DFT results

crystal  symmetry  case  theory  remark  average DOS within approximately ±0.2 eV of the Fermi level [states/eV per atom]
Zn₃Cu₂PtHf₃(101̄0) surface  P6̄2m, hexagonal  t_film = 17.7 Å  HSE  -  0.611
Ir₄RuY₅  P4/mmm, tetragonal  -  r²SCAN  doubtful  0.477